- Cd₁₁Hg₆PbS₁₂Se₆(101) slab (P1, triclinic): r2SCAN+rVV10 surface energy 0.38 J/m²
- Co3AlO6 (R3), (10-17) surface, no spin: r2SCAN (remark: may be polar) surface energy 2.46 J/m²
- Ba3La4O9 (R3), Ca on La's site: the study of a defect (r2SCAN, against HSE06's band edges) defect's formation energy in mid-gap, under the growth that favours it -0.41 eV
- As₂₀MgSi₁₆ (C2/m, monoclinic): r2SCAN+rVV10 net magnetic moment 0.00 μB per atom
- ordered MgW₀.₅Mo₀.₅N₂ (Pm, monoclinic): r2SCAN net magnetic moment 0.00 μB per atom
- MgO₃Th (Pnma, orthorhombic): r2SCAN calculated band gap 5.41 eV
- BiCdLi (F4̄3m, cubic): r2SCAN+rVV10 net magnetic moment 0.00 μB per atom
- Ge₄Hf₃Y₂ (Pnma, orthorhombic): r2SCAN calculated band gap 0.00 eV